low-density amorphous structure of InGaZnO₄ at 4.75 grams per cubic centimetre, Ga atom (bonded to 4 O; 3.28 Å from the defect) at an O vacancy holding one H (charge +1; as H on metal; the missing O was bonded to 2 In and 1 Ga; nearest metals Ga at 1.8 Å, In at 2.3 Å, In at 2.7 Å, Zn at 3.2 Å and In at 3.5 Å)
functional: HSE06 on r²SCAN geometries
remark: such values missed their lab check; a learned potential made the glass; the sign means little, as η is near 1
C_Q(⁷¹Ga): -21.6 MHz